Simulation summary

Within PBE+D3, monoclinic Al2SbBr [Cm] (using the Ga2SbBr cell parameters) is found to have a calculated bandgap of 0.42 eV.
rhombohedral ordered Hg0.5Zn0.5Te [R3m] was studied in r2SCAN meta-GGA, where its formation energy equals -0.36 eV atom⁻¹.
Within PBE+D3(BJ), tetragonal NaCuF2 [P4/mmm] is found to have a formation energy of -1.75 eV atom⁻¹.
rhombohedral MoCoNiSi3 [R3m] (+0.8% biaxial strain parallel to (0001)) was studied in DFT (PBEsol), where its V/N equals 13.5 Å³ per atom.
cubic indium digermanate (In2Ge2O7) [Fd-3m] (+1% biaxial strain parallel to (110)) was studied in MACE-MPA-0 (machine-learned potential), where its strain energy per atom equals 1.935 meV/atom and its ⟨σ∥⟩ (tension positive) equals 2.798 GPa.
Within PW91, WTa3O8 [Pmmm] is found to have a calculated bandgap of 0.00 eV.
Within DFT-LDA, cubic gallium(II) telluride (GaTe) [F-43m] is found to have a DOS near EF (about ±0.2 eV) of 0.891 states/eV per atom and an average band velocity magnitude at EF of 4.108 10⁵ m/s.
cubic NiCo2Ge [Fm-3m] was studied in WC, where its net magnetization equals 0.54 μB per atom.